[r2SCAN+rVV10] Rb2AgSe2 (#139): formation energy = -0.86 eV/atom
[r2SCAN+rVV10] BaZrS3 (Cmc21): formation energy = -2.08 eV/atom
[DFT (r2SCAN)] RbInSe2 (#140): formation energy = -1.11 eV/atom
[r2SCAN+U+rVV10] Mn2WBr7 (P2): formation energy = -0.97 eV/atom
[DFT (PBE)] CaZrGeO5 (P-1): formation energy = -2.72 eV/atom
[DFT (r2SCAN)] TiRuSi (#189): formation energy = -0.89 eV/atom
[DFT (r2SCAN)] Nb2CH (#156): formation energy = -0.56 eV/atom
[DFT (r2SCAN)] La3MnP3Se (#160): formation energy = -1.60 eV/atom
[DFT (r2SCAN)] YbCuAs (P-62m): formation energy = -0.89 eV/atom
[DFT (r2SCAN)] CeCoP (#194): formation energy = -1.08 eV/atom
[DFT (r2SCAN)] Na2GeWO6 (#14): formation energy = -2.13 eV/atom
[DFT (r2SCAN)] Sc2Rh5CuB2 (#123): formation energy = -0.74 eV/atom
[DFT (r2SCAN)] Mn4AuZn (#123): formation energy = -0.22 eV/atom
[DFT (r2SCAN)] AgZnF5 (#15): formation energy = -1.78 eV/atom
[DFT (r2SCAN)] Ta2VPN (#63): formation energy = -0.97 eV/atom
[r2SCAN+rVV10] La2O2(OH)F (#1): formation energy = -3.38 eV/atom
[r2SCAN+rVV10] NaCuS (#129): formation energy = -0.76 eV/atom
[DFT (r2SCAN)] ordered CaTe0.25Se0.25S0.5 (#166): formation energy = -2.26 eV/atom
[r2SCAN+U] Ag3Mo2F20 (#83): formation energy = -1.89 eV/atom
[DFT (r2SCAN)] AgNO3 (P21/m): formation energy = -0.29 eV/atom [measured: AgNO3 (Pbca): formation enthalpy = -124.4 kJ/mol (298 K)]
[DFT (r2SCAN)] TiCr2H6 (I4/mmm), no spin: formation energy = -0.07 eV/atom
[DFT (PBE)] Ca2Ni6Cu (#166): formation energy = -0.15 eV/atom
[DFT (r2SCAN)] NiCo3S4 (#5): formation energy = -0.47 eV/atom
[DFT (r2SCAN)] RbPuO4 (#47): formation energy = -2.34 eV/atom